At the r²SCAN level, monoclinic Sr3O2(O2) [Cm] shows a calculated direct gap Eg^dir of 3.82 eV.
According to HSE06, tetragonal SrTiCl6 [P42/m] has a calculated direct gap Eg^dir of 3.43 eV.
At the HSE06 level, rhombohedral CaC2O2N2 [R-3] shows a calculated direct gap Eg^dir of 6.08 eV and a ρ of 2.65 g cm⁻³.
At the HSE06 level, stannite Cu2ZnGeS4 [I-42m] shows a calculated direct gap Eg^dir of 1.63 eV. Measurements on it find a band gap of 2.25 eV (stannite, 300 K, direct).
At the r²SCAN+rVV10 level, trigonal Gd2SnS2I4 [P-3m1] shows a calculated direct gap Eg^dir of 2.15 eV.
At the HSE06 level, cubic Cs2LiRhF6 [Fm-3m] shows a calculated direct gap Eg^dir of 4.34 eV.
According to HSE06, cubic CsBeVO4 [F-43m] has a calculated direct gap Eg^dir of 5.12 eV.
According to HSE06, KLaTe2 [R-3m] has a calculated direct gap Eg^dir of 2.85 eV.